Simulation summary

When monoclinic Al3NbO12P2 (space group P2/c, monoclinic) (spin polarization neglected) is calculated with r²SCAN, the mass density is 2.85 g cm⁻³ and the E_coh per atom is 6.11 eV/atom.
We ran HSE on rhombohedral Cd16PdTe16 (space group R3m, rhombohedral) and found that its computed band gap with SOC is 0.89 eV.
We ran an estimate of Ce³⁺'s light (r2SCAN+U ΔSCF and a learned potential's force constants, scaled to measurement) on Rb5Gd2Sc3O10 (space group P2/c) and found that its estimated Ce³⁺ 5d→4f emission energy is 1.57 eV.
We ran r2SCAN+rVV10 on orthorhombic AgRb2Se4V (space group Fddd, orthorhombic) and found that its computed direct gap Eg^dir is 1.37 eV.
When cubic Laves phase LaAl2 (space group Fd-3m) is calculated with r²SCAN, the shear modulus is 48 GPa and the elastic modulus is 118 GPa.
We ran HSE06+D3 on rhombohedral Cs2Li4NaSbTe2 (space group R3m, rhombohedral) and found that its computed direct gap Eg^dir is 1.78 eV, its computed band gap with SOC is 1.58 eV, its mass density is 4.12 g cm⁻³ and its E_compound − E_competing phases is 69 meV atom⁻¹.
When trigonal AuPt2Sn2Te2 (space group P-3m1, trigonal) is calculated with r²SCAN, the V/N is 23.6 Å³/atom.
We ran r²SCAN on the (010) facet of orthorhombic rhodium(III) phosphate (space group Pnma, orthorhombic) and found that its valence band maximum below the vacuum level is 7.02 eV.